The (010) surface of BiSbSeTe2 [Cm] (6.4 Å film) was studied in PBE+D3, where its calculated direct gap E_g,dir equals 0.220 eV.
an ordered Sn0.8Ge0.2Se0.2Te0.8(11-20) slab [R3m, no. 160] (thickness t = 4.4 Å) was studied in PBE, where its calculated direct gap E_g,dir equals 0.860 eV.